Computed values

When BiSr2 [I4/mmm, No. 139] is calculated with PET-OMAD-S (machine-learned potential), the bulk modulus is 26 GPa.